Calculated properties

Calculations on a freestanding sheet of InS (P63/mmc, no. 194) (1-layer slab) with rev-vdW-DF2 yield a valence band maximum below the vacuum level of 6.58 eV.
With DFT (PBEsol), we obtain for the (100) surface of Ge4Si (C2/m) (11.5 Å film, hydrogen-capped) a valence band maximum below the vacuum level of 4.57 eV.